Simulation summary

We ran r2SCAN+rVV10 on a surface O atom (bonded to 2 Hf, and to Ti of the adsorbate; level with the adsorbate-free surface's top heavy atom) beside reacted TiI4 (split into I3Ti (on Hf and O) and I (on Hf)) on bare monoclinic-phase HfO<sub>2</sub> (-111) substrate (adsorbate coverage of 0.76 per nm²) (remark: other products may be lower) and found that its shortest O–Hf bond is 2.20 Å, its longest O-Hf bond distance is 2.28 Å and its d(O–Ti_ads) is 1.85 Å.